According to r2SCAN, Zr₂Co₃Al (R-3m, no. 166) has a volumetric mass density of 7.22 g/cm3, a formation energy with respect to competing phases of 120 meV per atom, a cohesion energy of 5.19 eV per atom and a DOS(EF) of 0.87 per eV per atom. Experiment gives Ti5Si4 (P41212) a density of 4.25 g/cm³ (tetragonal). According to r2SCAN, Ti₅Si₄ (P4₁2₁2, no. 92) has a volumetric mass density of 4.30 g/cm3, a formation energy with respect to competing phases of -21 meV per atom, a cohesion energy of 5.50 eV per atom and a DOS(EF) of 0.60 per eV per atom. According to r²SCAN+rVV10, YC (Cmcm, no. 63) has a volumetric mass density of 4.67 g/cm3, a formation energy with respect to competing phases of 96 meV per atom, a cohesion energy of 6.41 eV per atom and a DOS(EF) of 0.17 per eV per atom. At the r2SCAN level, LiBe₄BN₄ (R-3m, no. 166) shows a volumetric mass density of 2.41 g/cm3, a formation energy with respect to competing phases of 135 meV per atom and a cohesion energy of 5.27 eV per atom. According to r2SCAN, HfVZn₂ (Pmn2₁, no. 31) has a volumetric mass density of 9.46 g/cm3, a formation energy with respect to competing phases of 2 meV per atom, a cohesion energy of 3.71 eV per atom and a DOS(EF) of 0.51 per eV per atom. When SrZrO3 (Pnma) is measured, the density is 5.458 g/cm³ (perovskite, from unit-cell volume). At the r2SCAN level, orthorhombic perovskite SrZrO₃ (Pnma, no. 62) shows a volumetric mass density of 5.42 g/cm3, a formation energy with respect to competing phases of -38 meV per atom and a cohesion energy of 6.79 eV per atom. According to r²SCAN+rVV10, Ni₃GaP₃ (I4/mmm, no. 139) has a volumetric mass density of 5.73 g/cm3, a formation energy with respect to competing phases of 264 meV per atom, a cohesion energy of 4.31 eV per atom and a DOS(EF) of 0.54 per eV per atom. According to r2SCAN, LaTiAg₆ (P3m1, no. 156) has a volumetric mass density of 8.71 g/cm3, a formation energy with respect to competing phases of 49 meV per atom, a cohesion energy of 3.34 eV per atom and a DOS(EF) of 0.49 per eV per atom. In experiments on WO2 (P21/c), the density is 10.82 g/cm³ (MoO2 type, monoclinic, X-ray). According to r²SCAN+U, monoclinic WO₂ (P2₁/c, no. 14) has a volumetric mass density of 10.46 g/cm3. At the r²SCAN+U level, Cr₄Ti₅Si₃O₂₀ (P1, no. 1) shows a volumetric mass density of 4.13 g/cm3 and a formation energy with respect to competing phases of 29 meV per atom. At the r2SCAN level, BaCo₂SnN₂ (Cmmm, no. 65) shows a volumetric mass density of 5.55 g/cm3, a formation energy with respect to competing phases of 289 meV per atom, a cohesion energy of 4.11 eV per atom and a DOS(EF) of 0.14 per eV per atom. At the r2SCAN level, TlAgS (Pnma, no. 62) shows a volumetric mass density of 7.85 g/cm3, a formation energy with respect to competing phases of 12 meV per atom and a cohesion energy of 2.92 eV per atom. According to r2SCAN, MgInSiN₃ (P6₁, no. 169) has a volumetric mass density of 4.82 g/cm3, a formation energy with respect to competing phases of 82 meV per atom and a cohesion energy of 4.72 eV per atom. According to r2SCAN, Mg3Ga2O4 (P-3m1) has a volumetric mass density of 4.59 g/cm3, a formation energy with respect to competing phases of 64 meV per atom, a cohesion energy of 4.78 eV per atom and a DOS(EF) of 0.06 per eV per atom. According to r2SCAN, Sc₃Ga₂ (I4/mmm, no. 139) has a volumetric mass density of 4.58 g/cm3, a formation energy with respect to competing phases of 114 meV per atom, a cohesion energy of 4.08 eV per atom and a DOS(EF) of 0.52 per eV per atom. According to r2SCAN, Nb₄Si₃ (C2/c, no. 15) has a volumetric mass density of 6.82 g/cm3, a formation energy with respect to competing phases of 35 meV per atom, a cohesion energy of 6.34 eV per atom and a DOS(EF) of 0.53 per eV per atom. According to r²SCAN+rVV10, Li₁₁MgFe₁₂Se₁₂S₁₂ (C2, no. 5) has a volumetric mass density of 3.46 g/cm3, a formation energy with respect to competing phases of 20 meV per atom, a cohesion energy of 3.93 eV per atom and a DOS(EF) of 0.25 per eV per atom. At the r2SCAN level, Ti5Mn4 (I4/mmm) shows a volumetric mass density of 5.75 g/cm3, a formation energy with respect to competing phases of 71 meV per atom, a cohesion energy of 4.08 eV per atom and a DOS(EF) of 1.00 per eV per atom. At the r²SCAN+rVV10 level, Mg₄InPSe₄ (Pmc2₁, no. 26) shows a volumetric mass density of 3.57 g/cm3, a formation energy with respect to competing phases of 27 meV per atom and a cohesion energy of 3.65 eV per atom. At the r2SCAN level, Cu₃NbO₄ (P6₃, no. 173) shows a volumetric mass density of 4.66 g/cm3, a formation energy with respect to competing phases of 149 meV per atom and a cohesion energy of 5.09 eV per atom. At the r²SCAN+rVV10 level, Ti2AuZnSb3 (Cm) shows a volumetric mass density of 8.52 g/cm3, a formation energy with respect to competing phases of 51 meV per atom, a cohesion energy of 3.76 eV per atom and a DOS(EF) of 0.23 per eV per atom. At the r2SCAN level, BaGdO (I4/mmm, no. 139) shows a volumetric mass density of 4.80 g/cm3, a cohesion energy of 4.97 eV per atom and a DOS(EF) of 0.47 per eV per atom. At the r²SCAN+rVV10 level, Mg₃TiSe₅ (C2/c, no. 15) shows a volumetric mass density of 4.45 g/cm3, a formation energy with respect to competing phases of 69 meV per atom and a cohesion energy of 4.00 eV per atom. At the r2SCAN level, Sc₂WOs₄IrB₂ (P4/mbm, no. 127) shows a volumetric mass density of 15.21 g/cm3, a formation energy with respect to competing phases of 20 meV per atom, a cohesion energy of 7.35 eV per atom and a DOS(EF) of 0.40 per eV per atom.